First-principles data

formula & symmetry & system & functional & remark & result \\
\hline
Ag4Al & C2/m & - & PET-MAD-S 1.6 (machine-learned potential) & - & modulus of rigidity (Hill average) 16.70 GPa; modulus of elasticity (Hill average) 46.87 GPa; ν (Hill average) 0.403; polycrystalline longitudinal sound velocity 3.380 km s⁻¹; transverse sound velocity v$_{t}$ of the polycrystalline aggregate 1.362 km s⁻¹; Debye temperature from elastic wave velocities 178.9 K \\
AuKSe$_{2}$ & P4/mbm & - & PET-OMat-S (machine-learned potential) & - & lowest Γ-point phonon frequency excluding acoustic modes (imaginary reported as negative) 14.38 cm^-1; κ$_{l}$,avg (300 K) 1.980 W/(m·K); lattice thermal conductivity perpendicular to the c axis at 300 K 0.392 W/(m·K); phonon thermal conductivity along the c-axis at 300 K 5.157 W/(m·K); average lattice thermal conductivity of the isotopically pure crystal at 300 K 1.997 W/(m·K) \\
PbIn$_{2}$HgBr$_{4}$ & C2/m & - & PET-OMat-S (machine-learned potential) & - & lowest Γ-point phonon frequency excluding acoustic modes (imaginary reported as negative) 14.89 cm^-1 \\
Pt$_{2}$NbGe$_{3}$ & Pm & - & HSE03 & - & volume 16.8 Å^3/atom \\
Mg$_{2}$SSe & I$\bar{4}$2d & -3% equibiaxial strain in (001), other strain components zero & hybrid DFT (HSE06) & - & computed lowest direct bandgap 4.338 eV \\
Zn$_{4}$HgTe$_{5}$ & I$\bar{4}$m2 & +2.4% [100]/[001] shear strain & DFT (r2SCAN) & - & computed bandgap energy 1.11 eV \\
In$_{4}$NPAs$_{2}$ & P3m1 & +1.5% equibiaxial strain in (10$\bar{1}$0) & SevenNet-0 (machine-learned potential) & - & lowest Γ-point phonon frequency excluding acoustic modes (imaginary reported as negative) 24.03 cm^-1 \\
Ba$_{3}$SiS$_{5}$ & I4/mcm & - & hybrid DFT (HSE06) & doubtful: it includes the strain energy of another functional's geometry & formation enthalpy -1.91 eV/atom \\
CaSc2Pd3 & P4/mmm & on the lattice of CaSc2Ni3 & DFT-PBEsol & - & density of states N(E) averaged over approximately E$_{F}$ ± 0.2 eV 0.543 states/eV per atom \\
CoFeMoSi & F$\bar{4}$3m & - & PET-OMat-S (machine-learned potential) & - & bulk modulus B$_{0}$ 233 GPa \\
Cu$_{2}$ZrCa & P4/mmm & - & DFT-PBEsol & - & density of states N(E) averaged over approximately E$_{F}$ ± 0.2 eV 0.930 states/eV per atom; modulus of rigidity (Hill average) 32.56 GPa; modulus of elasticity (Hill average) 84.78 GPa; elastic modulus C$_{11}$ 102.5 GPa; elastic modulus C$_{12}$ 60.69 GPa; elastic modulus C$_{13}$ 45.91 GPa \\
LiGaSSe & R3m & - & r2SCAN+D3(BJ) & - & lowest Γ-point phonon frequency excluding acoustic modes (imaginary reported as negative) -163.5 cm^-1 \\
Mo$_{2}$W$_{8}$NbTa & P$\bar{1}$ & - & SevenNet-l3i5 (machine-learned potential) & - & bulk modulus B$_{0}$ 289 GPa \\
GaBP2 & P-4m2 & +1% uniaxial strain along [001] & optPBE-vdW & - & volume 16.2 Å^3/atom \\
Zn$_{2}$Ag$_{4}$Si$_{2}$Se$_{3}$S$_{5}$ & P1 & uniaxially strained by +3% along [100] & DFT (r2SCAN) & - & lattice parameter along the a axis 6.698 angstrom; b 6.677 angstrom; cell length c 7.974 angstrom; crystallographic density D$_{x}$ 4.730 g/cm^3; mean nearest-neighbor separation 2.297 angstrom; minimum first-shell distance around Ag 2.531 angstrom \\
InPd & Pm$\bar{3}$m & uniaxially strained by +1.6% along [110] & DFT-PBEsol & - & density of states N(E) averaged over approximately E$_{F}$ ± 0.2 eV 0.349 states/eV per atom; mean magnitude of the group velocity on the Fermi surface 9.986 10⁵ m/s; elastic strain energy 1.032 meV/atom; σ (uniaxial, tension positive) 1.635 GPa \\
Ni$_{2}$MnSc & P4/mmm & - & SevenNet-0 (machine-learned potential) & doubtful: it relaxed to a cell whose proportions differ from the given one's by over 8% & frequency of the highest optical mode at Γ in the computed cell 240.8 cm^-1 \\
Ga$_{4}$Ca & I4/mmm & - & hybrid DFT (HSE06) & - & density of states N(E) averaged over approximately E$_{F}$ ± 0.2 eV 0.180 states/eV per atom \\
MoTaC$_{2}$ & R3m & - & DFT-PBEsol & - & direction-averaged resistivity scaling figure of merit (ρ$_{0λ}$) 10.39 10⁻¹⁶ Ω m²; product of resistivity and electron mean free path in the ab plane 12.72 10⁻¹⁶ Ω m²; ρλ along the c-axis 7.606 10⁻¹⁶ Ω m²; ν (Hill average) 0.259; polycrystalline longitudinal sound velocity 7.224 km s⁻¹; transverse sound velocity v$_{t}$ of the polycrystalline aggregate 4.121 km s⁻¹ \\
Ru$_{5}$Si & P2/m & - & HSEsol & - & volume 13.0 Å^3/atom \\
InSe & I4/mcm & - & DFT (r2SCAN) & - & volume 28.3 Å^3/atom \\
RhW & Pmma & +2.4% equibiaxial strain in (010) & DFT (r2SCAN) & - & distance from rhodium to the furthest atom in its first coordination sphere 2.844 angstrom; (010) out-of-plane strain -1.128 % \\
YScAu4 & C2/m & - & DFT-PBEsol & - & lowest Γ-point phonon frequency excluding acoustic modes (imaginary reported as negative) 67.07 cm^-1 \\
Sc2PbTiO6 & R3 & - & DFT (r2SCAN) & - & lattice parameter along the a axis 5.437 angstrom; cell length c 14.58 angstrom; crystallographic density D$_{x}$ 5.885 g/cm^3; mean nearest-neighbor separation 2.039 angstrom; minimum first-shell distance around Ti 1.941 angstrom; distance from titanium to the furthest atom in its first coordination sphere 2.049 angstrom \\